DFT results

Q: What does r²SCAN+D3(BJ)-ATM give for a sheet of ZrHf₂Se₆ [No. 12] (3 layers)?
A: The EA is 5.2 eV.

Q: What does PBE give for the (010) Si₃Ge surface [No. 44] (12.9 Å film, hydrogen-capped)?
A: The calculated lowest direct bandgap is 0.738 eV.

Q: What does r2SCAN give for the (112̄0) Mg₃HgS₂Se₂ surface [No. 156] (10.4 Å film)?
A: The valence band maximum below the vacuum level is 6.1 eV.

Q: What does LDA give for the (111) surface of L12 Fe3Ni [Pm-3m] (8.0 Å film) (remark: doubtful: it includes the strain energy of another functional's geometry)?
A: The surface energy σ is 3.0 J/m^2.

Task: estimate the PBEsol result for Mg6Sb2PAs [C2/m].
Answer: density of states N(E) averaged over approximately E_F ± 0.4 eV 0.165 states/eV per atom

Task: estimate the LDA result for the (112̄0) CoPdO₂ delafossite surface (4.3 Å film).
Answer: density of states N(E) averaged over approximately E_F ± 0.2 eV 0.957 states/eV per atom

Q: What does r2SCAN give for TiHfN₂ [No. 59]?
A: The density of states N(E) averaged over approximately E_F ± 0.4 eV is 0.349 states/eV per atom.

Task: estimate the PBEsol result for Si substituting for In in wurtzite InAs [P63mc] (5.56% Si).
Answer: cell length a 4.297 Å, cell length c 6.985 Å, mean dopant-site bond length (CN = 4) 2.418 Å and change in cell volume per atom -0.959 %

Q: What does PBE give for the (112̄0) ZnCdTe₂ surface [No. 160] (9.0 Å film)?
A: The mean distance to the closest neighbouring atom is 2.688 Å, the slab thickness d between the centres of the outermost atoms is 7.556 Å and the shortest interatomic contact is 2.623 Å.

Task: estimate the PBEsol result for neutral antisite Al on the Se sublattice in a sheet of Al₂SeS (36-atom cell).
Answer: thickness d from the bottommost to the topmost atom 5.067 Å, mean outward relaxation of the nearest neighbours around the defect 0.401 Å and maximum host-atom displacement Δr_max 0.440 Å

Q: What does PBEsol give for an O-on-P substitution (site 1 of 2) in Al₆P₅N [No. 157] (1 in 15)?
A: The energy of substitution is -2.2 eV.

Task: estimate the PBE result for a neutral C vacancy (site 4 of 5) in MoSi₄C₅ [No. 156] (40-atom cell, from the pure elements).
Answer: energy of formation 2.3 eV

Task: estimate the PBEsol result for InGaS2 [Pmn21].
Answer: cell length a 3.797 Å, lattice parameter b 10.21 Å and cell length c 4.354 Å

Task: estimate the r2SCAN result for Ti₂SiGe [No. 12].
Answer: E_f -0.5 eV atom⁻¹

Task: estimate the PBEsol result for the (0001) CdSc₃ surface [No. 194] (15.6 Å film).
Answer: density of states N(E) averaged over approximately E_F ± 0.2 eV 1.712 states/eV per atom

Q: What does RPBE+D3(BJ) give for the (112̄0) Hg₂SeTe surface [No. 156] (6.6 Å film)?
A: The EA is 3.7 eV.